r²SCAN+rVV10 run on TiTe3 (titanium telluride) (P2_1/m, no. 11) finished: occupation n_3d per Ti atom = 2.9, occupied Ti 3d band centre relative to EF = -1.97 eV, occupation n_5s per Te atom = 1.9, occupied Te 5s band centre relative to EF = -11.31 eV, occupation n_5p per Te atom = 4.2, occupied Te 5p band centre relative to EF = -2.98 eV
r²SCAN+rVV10 run on KLiCeS3 (P21/m) finished: occupation n_3p per K atom = 6.0, occupied K 3p band center relative to the valence band maximum = -12.54 eV, occupation n_5d per Ce atom = 2.2, occupation n_4f per Ce atom = 1.0, occupied Ce 4f band center relative to the valence band maximum = -0.61 eV, occupation n_3p per S atom = 4.8